Computed values

Y on Al's site next to Zr on Al's site in wurtzite AlN (P63mc) (charge -1, spin 1, about Cs symmetry, nucleus: Al with 4 N at 1.86 to 1.89 Å, 2.91 Å from the atom with the most spin, mean of 2 alike) was studied in r2SCAN on HSE06 geometries (remark: sensitive to the k-mesh; the isotropic part lacks core polarization), where its ²⁷Al isotropic hyperfine coupling constant equals 2.55 MHz and its ²⁷Al dipolar hyperfine coupling b (A∥ = a_iso + 2b) equals 0.93 MHz. Within r2SCAN on HSE06 geometries, a complex of a carbon substitutional on aluminum and a germanium substitutional on aluminum in corundum (aluminum(III) oxide) (charge +1, spin 1/2, about C3 symmetry, nucleus: Al with 6 O at 1.82 to 2.16 Å, 2.99 Å from the atom with the most spin, mean of 3 alike) (remark: the isotropic part lacks core polarization) is found to have a ²⁷Al isotropic hyperfine coupling constant of 6.18 MHz and a ²⁷Al dipolar hyperfine coupling b (A∥ = a_iso + 2b) of 1.18 MHz.